DFT results

* La9Co2Sn3 (P-3m1), neutral La vacancy (14-fold site), 28-atom cell: HSE06 hybrid DFT D(E) averaged from about 0.4 eV below to about 0.4 eV above E_F 0.702 states/eV per atom